{"compound": "HgSnS2", "space_group": "P-1, #2", "system": "(001) face, 9.2 Å thick film", "method": "DFT (PBEsol)", "E_vac − E_CBM [eV]": 5.71}
{"compound": "Bi2Sb4S3Te6", "space_group": "Cm, #8", "system": "2D slab, 1-layer", "method": "PBEsol+D3(BJ)", "E_vac − E_CBM [eV]": 4.42}
{"compound": "Al2CS", "space_group": "I-42d, #122", "system": "(110) face, 10.6 Å thick film", "method": "WC", "E_vac − E_CBM [eV]": 3.86}
{"compound": "B4PAs2Sb", "space_group": "Cm", "system": "(010) surface, 6.8 Å film", "method": "r2SCAN meta-GGA", "E_vac − E_CBM [eV]": 4.74}
{"compound": "Cd2SnGeAs4", "space_group": "I-42m", "system": "(100) surface, 14.7 Å film", "method": "HISS", "E_vac − E_CBM [eV]": 4.88}
{"compound": "RhAgCs2F6", "space_group": "Fm-3m, #225", "system": "(110) face, 12.4 Å thick film", "method": "HSE06 hybrid DFT", "E_vac − E_CBM [eV]": 3.36}
{"compound": "CsTiO6I", "space_group": "P312", "system": "(11-20) surface, 5.2 Å film", "method": "r2SCAN+D3(BJ)", "E_vac − E_CBM [eV]": 4.30}
{"compound": "Zn2GeTe4", "space_group": "I-42m, #121", "system": "(101) face, 21.3 Å thick film", "method": "DFT (PBEsol)", "E_vac − E_CBM [eV]": 4.53}